tetragonal AlPt12Y3 (P4/mmm) | DFT (r2SCAN) | d_NN(Pt–Al) 2.72 Å | smallest platinum–platinum separation d_min 2.72 Å | d_NN(Y–Pt) 2.87 Å